Computed values

Task: estimate the PBEsol on rescaled r²SCAN geometries result for (0001) cleavage with Mg replacing Ru atoms at the fracture plane in Ru (P63/mmc) (Γ_Mg = 3.95 nm⁻² (1 per 4 primitive 2D cells), cell charge q = 0, cleaved between atomic planes spaced by 2.13 Å) (remark: not checked against measurements).
Answer: change in the work of rigid separation from the pure host value, per magnesium atom -1.27 eV, rigid-block cohesive strength estimated at the separation of maximum traction in r2SCAN 36.4 GPa and relative change in cohesive strength vs. the pure crystal (estimated at the r2SCAN peak-stress separation) -13.6 %

Task: estimate the PBEsol on rescaled r²SCAN geometries result for (111) cleavage with Mg replacing Si atoms at the fracture plane in Si (Fd-3m) (Γ_Mg = 1.95 nm⁻² (1 per 4 primitive 2D cells), cell charge q = 0, cleaved between atomic planes spaced by 2.36 Å) (remark: not checked against measurements).
Answer: change in the work of rigid separation from the pure host value, per magnesium atom -1.69 eV, rigid-block cohesive strength estimated at the separation of maximum traction in r2SCAN 18.4 GPa and relative change in cohesive strength vs. the pure crystal (estimated at the r2SCAN peak-stress separation) -13.8 %